Simulation summary

Within r²SCAN, FeNiP (space group Pnma) is found to have a net magnetic moment μ of 0.00 Bohr magnetons per atom. Within r²SCAN, CaCs₂F₅Rb (space group Pmm2) is found to have a net magnetic moment μ of 0.00 Bohr magnetons per atom. Cl₆CsSrY (space group P312) was studied in GGA-PBE, where its net magnetic moment μ equals 0.00 Bohr magnetons per atom. C₂GeLi₂N₄ (space group P3̄m1) was studied in r2SCAN+rVV10, where its net magnetic moment μ equals 0.00 Bohr magnetons per atom. Au₂Be₂U (space group Fmmm) was studied in GGA-PBE, where its net magnetic moment μ equals 0.00 Bohr magnetons per atom. NaRa2IO6 (space group P63/mmc) was studied in r²SCAN, where its net magnetic moment μ equals 0.00 Bohr magnetons per atom. MgNiCrO4 (space group Imma) was studied in r²SCAN, where its net magnetic moment μ equals 0.57 Bohr magnetons per atom. Co₃O₆Sr (space group P3̄1c) was studied in r2SCAN+U, where its net magnetic moment μ equals 0.00 Bohr magnetons per atom. Ca₅Ge₃H (space group I4/mcm) was studied in GGA-PBE, where its net magnetic moment μ equals 0.07 Bohr magnetons per atom. GdN₅Sn₃ (space group Cmcm) was studied in GGA-PBE, where its net magnetic moment μ equals 0.00 Bohr magnetons per atom. AsRbS₂Y₂ (space group P3̄m1) was studied in r²SCAN, where its net magnetic moment μ equals 0.00 Bohr magnetons per atom. Within r2SCAN+rVV10, NbSeI3 (space group P2/c) is found to have a net magnetic moment μ of 0.00 Bohr magnetons per atom. Rh₃SiSn₂Zr₃ (space group P6̄2m) was studied in GGA-PBE, where its net magnetic moment μ equals 0.00 Bohr magnetons per atom. Within r²SCAN, Sr2BiH (space group P4/nmm) is found to have a net magnetic moment μ of 0.00 Bohr magnetons per atom. Within GGA-PBEsol, Bi₂CoFeO₆ (space group P4mm) is found to have a net magnetic moment μ of 0.10 Bohr magnetons per atom. CLu (space group Pm3̄m) was studied in r²SCAN, where its net magnetic moment μ equals 0.00 Bohr magnetons per atom. TlBiO2 (space group P21/m) was studied in GGA-PBEsol, where its net magnetic moment μ equals 0.00 Bohr magnetons per atom. Within r2SCAN+rVV10, ordered Sn₀.₅Ge₀.₅Se (space group Pmn2₁) is found to have a net magnetic moment μ of 0.00 Bohr magnetons per atom. Ba₂CrO₆Ru (space group P6₃mc) was studied in r2SCAN+U, where its net magnetic moment μ equals 0.00 Bohr magnetons per atom. GaSe₄SnTl (space group P2) was studied in r²SCAN, where its net magnetic moment μ equals 0.00 Bohr magnetons per atom. Within GGA-PBE, Lu3BO6 (space group Cmc21) is found to have a net magnetic moment μ of 0.00 Bohr magnetons per atom. Within optB86b-vdW, hexagonal yttrium monoaluminate is found to have a net magnetic moment μ of 0.00 Bohr magnetons per atom. HfOs (space group Pm3̄m) was studied in r²SCAN, where its net magnetic moment μ equals 0.00 Bohr magnetons per atom. As₄Cu₂Mn₂Sr₃ (space group Immm) was studied in r²SCAN, where its net magnetic moment μ equals 0.00 Bohr magnetons per atom. AsRhSe (space group Pca2₁) was studied in r²SCAN, where its net magnetic moment μ equals 0.00 Bohr magnetons per atom. Na2RuTaO6 (space group R-3) was studied in r²SCAN, where its net magnetic moment μ equals 0.00 Bohr magnetons per atom. Within r2SCAN+D4, SbSeOF7 (space group P1) is found to have a net magnetic moment μ of 0.00 Bohr magnetons per atom. Within r2SCAN+U+rVV10, KNiPO₄·3H₂O (space group P3) is found to have a net magnetic moment μ of 0.00 Bohr magnetons per atom. Within r²SCAN, LiGd2MgAl2 (space group C2/m) is found to have a net magnetic moment μ of 0.00 Bohr magnetons per atom. Within r2SCAN+rVV10, Cu₂O₄W (space group P2/c) is found to have a net magnetic moment μ of 0.00 Bohr magnetons per atom. GeMn₂O₅ (space group P1̄) was studied in r2SCAN+U+rVV10 (remark: the magnetic order is undecided), where its net magnetic moment μ equals 1.00 Bohr magnetons per atom. Within r²SCAN, Li₄MnN₂Ni (space group Pmma) is found to have a net magnetic moment μ of 0.00 Bohr magnetons per atom.